Computed values

formula & symmetry & functional & refractive index at 589 nm (along a) & refractive index at 589 nm (along b) & refractive index at 589 nm (along c) \\
\hline
orthorhombic Ba(SCN)Cl·H2O & Pnma & r²SCAN+rVV10 shifted to the HSE06 gap & 2.02 & 1.71 & 1.73 \\